HSE06 ΔSCF on r2SCAN geometries gives a Ga atom (with a share of the trapped electrons; neighbours O at 1.89, 1.92 and 1.92 Å; nearest metal Zn at 2.57 Å; 1.57 Å from the defect) at an O vacancy (charge 0; the missing O was bonded to 1 In, 1 Ga and 2 Zn; nearest metals Ga at 1.6 Å, Zn at 1.7 Å, In at 2.1 Å, Zn at 2.6 Å and Ga at 3.3 Å) in amorphous In-Ga-Zn oxide (In:Ga:Zn = 1:1:4) (remark: not checked against measurements; a learned potential made the glass) a XPS chemical shift ΔEb of the Ga 2p level relative to its mean in the defect-free film of -0.39 eV.
HSE06 ΔSCF on r2SCAN geometries predicts that a metal with a share of the trapped electrons at an O vacancy holding one H (charge -1; with two electrons trapped on metals) in Ga2O3 in the amorphous phase (remark: not checked against measurements; a learned potential made the glass; without the cell's charged background, about 0.2 eV higher per unit of positive charge; some sites aren't minima in HSE06; some sites include a lasting rearrangement of the glass) has a Ga 2p binding energy minus its mean value in the defect-free film (averaged over 52 Ga sites) of -0.53 eV, a min. ΔBE(Ga 2p) (52 Ga sites, vs. mean Ga BE of the defect-free film) of -1.44 eV, a Ga 2p chemical shift with respect to the average Ga 2p binding energy in the defect-free film, highest of 52 sites where that atom is gallium of -0.02 eV, a site-averaged gallium 2p core-electron binding energy shift (ΔCEBE) for the 3 sites bonded to 2 oxygen and 1 hydrogen atoms, relative to the gallium mean in the defect-free film of -0.28 eV, a Ga 2p core-level shift (CLS) averaged over the 37 sites with 3 O as bonded neighbours and referenced to the mean Ga binding energy in the defect-free film of -0.51 eV and a site-averaged gallium 2p core-electron binding energy shift (ΔCEBE) for the 4 sites bonded to 3 oxygen and 1 hydrogen atoms, relative to the gallium mean in the defect-free film of -0.68 eV.
r2SCAN ΔSCF predicts that a Ga atom (neighbours O at 1.86, 1.87, 1.90 and 1.91 Å; nearest metal Ga at 2.87 Å; 2.28 Å from the defect) at an O vacancy (charge +2; the missing O was bonded to 2 Ga and 1 Zn; nearest metals Ga at 2.0 Å, Ga at 2.3 Å, Zn at 2.5 Å, Ga at 3.1 Å and Ga at 3.4 Å) in Ga-Zn-O in the amorphous phase (Ga:Zn at. ratio 2:1) (remark: not checked against measurements; a learned potential made the glass; includes a lasting rearrangement of the glass; without the cell's charged background, about 0.2 eV higher per unit of positive charge) has a XPS chemical shift ΔEb of the Ga 2p level relative to its mean in the defect-free film of 0.87 eV.
LAK ΔSCF on r2SCAN geometries gives a Ga atom (neighbours O at 1.82, 1.83 and 1.85 Å; H at 1.58 Å; nearest metal Ga at 3.07 Å; 1.58 Å from the defect) at an O vacancy holding one H (charge +1; as H on metal; the missing O was bonded to 3 Ga; nearest metals Ga at 1.9 Å, Ga at 2.0 Å, Ga at 2.1 Å, Ga at 3.0 Å and Ga at 3.5 Å) in Ga-Zn-O in the amorphous phase (Ga:Zn at. ratio 5:1) (remark: not checked against measurements; a learned potential made the glass; without the cell's charged background, about 0.2 eV higher per unit of positive charge) a XPS chemical shift ΔEb of the Ga 2p level relative to its mean in the defect-free film of -0.49 eV.